First-principles data

Formula  Space group  Theory  Remark  net magnetic moment μ [μ_B/atom]
Cd5Al2Te8  I-4m2, #119  HSE06  -  0.00
MnTeO3  Pnma, #62  r2SCAN+U  -  0.00
double perovskite La2MnTiO6  -  r2SCAN+U  -  0.00
Pa2Co6B  Fm-3m  r²SCAN  the magnetic order is undecided  0.08
Mg2CoTa2O8  C2/c, #15  r2SCAN+U  the magnetic order is undecided  0.23
In8BiAs7  F-43m, #216  r²SCAN  -  0.00
Ti6MoCo5  Immm  r²SCAN  -  0.25
SbCl5  P63/mmc, #194  rev-vdW-DF2  -  0.00
Tm4BS3  Cmmm, #65  r²SCAN  4f moments left out  0.00
ilmenite-type NaNbO3  R-3  r²SCAN  -  0.00
YZr2Sn  I4/mmm  r²SCAN  -  0.00
ZnPt3O6  Cmmm, #65  r2SCAN+rVV10  -  0.00
Sm-type Li  -  r²SCAN  -  0.00
NiPt3O6  Pbam, #55  r2SCAN+U  -  0.00
monoclinic ZrO2  P21/c, #14  PBE0  -  0.00
Pd5Te2  C2/m, #12  r²SCAN  -  0.00